Simulation summary

Formula & Space group & Case & Functional & Remark & Result & experimental value \\
\hline
GeTi$_{3}$O$_{8}$ & R3m & +3.6% biaxial strain in the (0001) plane & LDA & doubtful & directional harmonic mean hole mass ⟨1/m$_{h}$*⟩⁻¹ 1.526 mₑ & - \\
Mg$_{2}$CdZnO$_{4}$ & Pm & +3.38% shear strain between [001] and [010] & r2SCAN & doubtful & directional harmonic mean hole mass ⟨1/m$_{h}$*⟩⁻¹ 0.897 mₑ & - \\
Cs$_{2}$Pb$_{2}$Cl$_{3}$Br$_{3}$ & Cm & -1.6% biaxial strain in the (100) plane & LDA & - & directional harmonic mean hole mass ⟨1/m$_{h}$*⟩⁻¹ 0.159 mₑ; total energy per atom referenced to zero strain 2.071 meV per atom; mean biaxial stress (tension positive) -0.535 GPa & - \\
ScGa$_{2}$In$_{3}$N$_{6}$ & Cm & - & PBEsol & doubtful & directional harmonic mean hole mass ⟨1/m$_{h}$*⟩⁻¹ 0.333 mₑ & - \\
alpha-Si$_{3}$N$_{4}$ & - & -2.25% biaxial strain in the (0001) plane, other dimensions held & LDA & - & directional harmonic mean hole mass ⟨1/m$_{h}$*⟩⁻¹ 1.487 mₑ & - \\
rock-salt NaCl & Fm-3m & - & r2SCAN & - & directional harmonic mean hole mass ⟨1/m$_{h}$*⟩⁻¹ 1.328 mₑ; melting point 1055 K & melting point = 1074 K (NaCl type) \\
GeCrTe$_{3}$ & - & 2D slab, +1.2% biaxial strain in its plane & LDA & - & directional harmonic mean hole mass ⟨1/m$_{h}$*⟩⁻¹ 0.152 mₑ; maximum site-projected spin moment 2.853 μB & - \\
SrTiO$_{3}$ & P6$_{3}$/mmc & - & AM05 & - & directional harmonic mean hole mass ⟨1/m$_{h}$*⟩⁻¹ 1.461 mₑ & - \\